* LiInNF (space group R3m): PBE+D3(BJ) volume 13 Å³/atom